DFT results

formula; symmetry; system; method; remark; result
h-BN; P63/mmc; defect pair of antisite boron on the nitrogen sublattice and antisite nitrogen on the boron sublattice; PBE0; -; "pair binding energy for (B_N-N_B)^1+ formed from B_N^0 + N_B^1+ (positive if bound) 5.33 eV; pair binding energy for (B_N-N_B)^0 formed from B_N^0 + N_B^0 (positive if bound) 6.87 eV; pair binding energy for (B_N-N_B)^2- formed from B_N^2- + N_B^0 (positive if bound) 8.73 eV"
orthorhombic Ca2Pt2Cd(001); Immm; outermost layer Ca, subsurface Pt2Cd; DFT-r2SCAN; -; E_surf 0.89 J/m^2
tetragonal Li2SrGeS4; I-42m; substitutional cobalt on the lithium site; r2SCAN with HSE06 band edges; -; "unpaired electron number in the q = +2 state 2; unpaired electron number in the q = +1 state 3; unpaired electron number in the q = 0 state 2"
alpha-quartz GeO2; P3121; F on O's site next to Hf on Ge's site; DFT-HSE06; "F_O–Hf_Ge(-1) has rearranged away from the named sites; shallow levels aren't counted"; lowest stable net charge -1 e
alpha-CaF2; -; defect pair of substitutional lanthanum on the calcium site and hydrogen in an interstitial position; DFT-r2SCAN; -; pair binding energy for (La_Ca-H_i)^0 formed from La_Ca^1+ + H_i^1- (positive if bound) 1.02 eV
orthorhombic Mn2B(010); Fddd; outermost layer Mn, subsurface Mn2B2; DFT-r2SCAN; -; workfunction 3.86 eV
monoclinic CuPt2S4; P2/m; substitutional fluorine on the sulfur site, Wyck. pos. 2m, x/a = 0.25, y/b = 0, z/c = 0.76; r2SCAN with HSE06 band edges; -; "(0/1+) CTL above the VBM 0.89 eV; (0/1+) CTL below the CBM 0.01 eV"
CrVO4-type InPO4; Cmcm; S on O's site, site 8g at 0.24 0.47 0.25, in the growth that favours it most; r2SCAN with HSE06 band edges; -; defect formation energy at mid-gap 1.28 eV
orthorhombic perovskite ScAlO3(100); -; outermost layer 2 O, subsurface Sc, from the bulk band edges; DFT-HSE06; -; electron affinity 1.21 eV
triclinic Bi2S6O21; P-1; substitutional nitrogen on the oxygen site, most favourable growth environment for this defect, position 2i, (x, y, z) = (0.27, 0.72, 0.44); r2SCAN+rVV10 with HSE06 band edges; -; defect formation energy at mid-gap 2.07 eV
monoclinic Ca3Ga2N4; C2/c; antisite calcium on the gallium sublattice; r2SCAN with HSE06 band edges; further charges may be stable; full width at half maximum of the emission band at 300 K for electron capture at charge 0 0.50 eV
tetragonal AgCuHgSiS4; I-4; -; DFT-r2SCAN; -; volume 20.7 Å3/atom
SrVF5; P21/c; (001) surface, ending in F over F and F; r2SCAN+U; -; E_surf 0.40 J/m^2
RbLiF2; C2/c; (010) surface, ending in 2 Li over F; DFT-r2SCAN; -; "occupied surface-state energy referenced to the valence band top 0.27 eV; average surface stress (fxx + fyy)/2 (positive in tension) 0.2 N/m"
orthorhombic Hg2CdSeS2(110); Cmc21; outermost layer Hg2S2, subsurface HgCdSeS and, on the other side, outermost layer HgCdSeS, subsurface HgCdSeS; r2SCAN+rVV10; -; "surface energy averaged over both terminations 0.34 J/m^2; average isotropic surface stress (positive = tensile) 0.2 N/m"
GaSiSe; R-3m; (0001) surface, ending in Se over Ga, from the bulk band edges; DFT-HSE06; -; electron affinity 3.78 eV
orthorhombic BiO(IO3); Pca21; small electron polaron; r2SCAN+rVV10; -; "self-trapping energy 0.24 eV; depth of the level below the bottom of the conduction band 2.13 eV; lattice distortion energy 1.89 eV"
tetragonal AgMg2InS4; I-42m; silver vacancy; r2SCAN with HSE06 band edges; further charges may be stable; "0–0 transition energy for electron capture starting from charge state 0 2.26 eV; relaxation energy for electron capture in charge state 0 0.54 eV; average vibrational quantum for electron capture by a centre of charge 0 26 meV; lower-bound Huang-Rhys factor for capture of an electron by the defect with charge 0 20.4; classical activation energy for non-radiative electron capture by a centre of charge 0 1.36 eV; free-to-bound emission peak (radiative electron capture, initial q = 0) 1.72 eV"
Pd3P2S8; P-3m1; neutral Pd vacancy, Pd-rich; r2SCAN+rVV10; -; change in net magnetic moment 0.0 μ_B
GaSb-I; -; substitutional carbon on the antimony site, optimal growth conditions for forming the defect; r2SCAN+rVV10 with HSE06 band edges; -; defect formation energy at mid-gap 1.96 eV
Mg2CdZnO4; I-42m; F on O's site, in the growth that favours it most; r2SCAN with HSE06 band edges; -; defect formation energy at mid-gap -0.28 eV
Ba2Cu2ThS5; C2/m; (001) surface, ending in Cu over BaS, from the bulk band edges; DFT-HSE06; -; electron affinity 2.81 eV
trigonal Sr3Te2Se(10-10); P-3m1; outermost layer half a layer of SrSe, subsurface SrTe; r2SCAN+rVV10; -; "outward shift δz of outer Sr atoms with respect to mid-slab -0.25 Å; outward shift δz of outer Se atoms with respect to mid-slab -0.26 Å"
C20H44Li2N4; P-1; (100) surface, ending in H (out of 3 H) over 2 H (out of 3 H) and CH; r2SCAN+rVV10; -; outward shift δz of outer H atoms with respect to mid-slab 0.01 Å